Calculated properties

## amorphous mixed oxide of indium, gallium and zinc in the atomic proportions 5:1:3, 8 Ga atoms, quenched sample no. 1, free of defects
r2SCAN with semicore states results
remark: such values missed their lab check; a learned potential made the glass
mean absolute C_Q(⁷¹Ga) (all sites): 18.2 MHz

## a-InGaZnO$_{4}$ at a low density of 5.24 g/cm³, 24 Ga atoms, quenched sample no. 4, free of defects
r2SCAN meta-GGA results
remark: such values missed their lab check; a learned potential made the glass
mean absolute C_Q(⁷¹Ga) (all sites): 15.8 MHz
magnitude of the ⁷¹Ga quadrupole coupling constant C_Q averaged over the 22 atoms with 4 O nearest neighbors: 15.9 MHz

## indium gallium oxide (amorphous, 1 In per 1 Ga), 36 Ga atoms, quenched sample no. 3, free of defects
HSE06 on r2SCAN geometries results
remark: such values missed their lab check; a learned potential made the glass
mean absolute C_Q(⁷¹Ga) (all sites): 16.2 MHz
magnitude of the ⁷¹Ga quadrupole coupling constant C_Q averaged over the 23 atoms with 4 O nearest neighbors: 15.5 MHz
magnitude of the ⁷¹Ga quadrupole coupling constant C_Q averaged over the 11 atoms with 5 O nearest neighbors: 16.4 MHz

## amorphous In-Ga-Zn oxide (In:Ga:Zn = 5:1:6), 6 Ga atoms, defect-free, quenched sample 2
LAK on r2SCAN geometries results
remark: such values missed their lab check; a learned potential made the glass
mean absolute C_Q(⁷¹Ga) (all sites): 18.4 MHz
magnitude of the ⁷¹Ga quadrupole coupling constant C_Q averaged over the 5 atoms with 4 O nearest neighbors: 17.5 MHz

## amorphous In-Ga-Zn oxide (In:Ga:Zn = 2:1:1), 18 Ga atoms, defect-free, quenched sample 7
HSE06 on r2SCAN geometries results
remark: such values missed their lab check; a learned potential made the glass
mean absolute C_Q(⁷¹Ga) (all sites): 17.8 MHz
magnitude of the ⁷¹Ga quadrupole coupling constant C_Q averaged over the 15 atoms with 4 O nearest neighbors: 18.3 MHz
magnitude of the ⁷¹Ga quadrupole coupling constant C_Q averaged over the 3 atoms with 5 O nearest neighbors: 15.4 MHz

## amorphous mixed oxide of indium, gallium and zinc in the atomic proportions 4:2:3, 16 Ga atoms, quenched sample no. 1, free of defects
r2SCAN meta-GGA results
remark: such values missed their lab check; a learned potential made the glass
mean absolute C_Q(⁷¹Ga) (all sites): 13.9 MHz
magnitude of the ⁷¹Ga quadrupole coupling constant C_Q averaged over the 9 atoms with 4 O nearest neighbors: 13.6 MHz
magnitude of the ⁷¹Ga quadrupole coupling constant C_Q averaged over the 7 atoms with 5 O nearest neighbors: 14.3 MHz

## amorphous mixed oxide of indium, gallium and zinc in the atomic proportions 1:3:2, 36 Ga atoms, quenched sample no. 4, free of defects
r2SCAN meta-GGA results
remark: such values missed their lab check; a learned potential made the glass
mean absolute C_Q(⁷¹Ga) (all sites): 16.2 MHz
magnitude of the ⁷¹Ga quadrupole coupling constant C_Q averaged over the 30 atoms with 4 O nearest neighbors: 15.6 MHz
magnitude of the ⁷¹Ga quadrupole coupling constant C_Q averaged over the 6 atoms with 5 O nearest neighbors: 19.4 MHz

## amorphous In-Ga-Zn oxide (In:Ga:Zn = 3:1:1), 14 Ga atoms, defect-free, quenched sample 4
r2SCAN meta-GGA results
remark: such values missed their lab check; a learned potential made the glass
mean absolute C_Q(⁷¹Ga) (all sites): 19.9 MHz
magnitude of the ⁷¹Ga quadrupole coupling constant C_Q averaged over the 12 atoms with 4 O nearest neighbors: 21.2 MHz